When Lu2In3Sn3 (Pmm2) is calculated with PBE, the near-Fermi-level density of states (DOS, window half-width ≈ 0.2 eV) is 0.513 states/eV per atom.